Simulation summary

| crystal | space group | case | method | theoretical smallest direct gap [eV] |
|---|---|---|---|---|
| nitronium nitrate (N₂O₅) | P6₃/mmc | pressurized to 1 GPa | DFT (LDA) | 0.860 |